t-Hf₀.₅Zr₀.₅O₂ (100) slab in vacuum (P42/nmc, 7 cation layers), orientation given in the axes of a 3.6 × 3.6 × 5.2 Å cell, Hf planes alternating with Zr planes, both faces clean by r2SCAN+rVV10 (remark: not checked against measurements; it may have no barrier to the lower form; only metastable) -> mean bond length of O bound to 2 cations (at the surface) 2.05 Å, mean Bader charge of O bound to 2 cations (at the surface) -1.25 e
polar o-phase (Pca21) ZrO₂ (011) film with 6 layers of metal ions and vacuum on both sides, polar c axis, bare surfaces by r2SCAN+rVV10 (remark: not checked against measurements; it may have no barrier to the lower form; only metastable) -> mean bond length of O bound to 2 cations (at the polarization's positive face) 2.01 Å, mean Bader charge of O bound to 2 cations (at the polarization's positive face) -1.26 e, mean bond length of O bound to 3 cations (at the polarization's positive face) 2.16 Å, mean Bader charge of O bound to 3 cations (at the polarization's positive face) -1.34 e
polar o-phase (Pca21) HfO₂ (111) film with 5 layers of metal ions and vacuum on both sides, polar axis ∥ c, 4 O_ads (peroxide)/45 Å² on each face by r2SCAN+rVV10 (remark: not checked against measurements; the relaxation didn't fully converge; without spin, though a triplet is lower in r2SCAN+rVV10) -> mean bond length of O bound to 2 cations (at the polarization's positive face) 2.01 Å, mean Bader charge of O bound to 2 cations (at the polarization's positive face) -1.06 e, mean bond length of O bound to 3 cations (at the polarization's positive face) 2.10 Å, mean Bader charge of O bound to 3 cations (at the polarization's positive face) -1.27 e, mean bond length of O bound to 4 cations (at the polarization's positive face) 2.16 Å, mean Bader charge of O bound to 4 cations (at the polarization's positive face) -1.34 e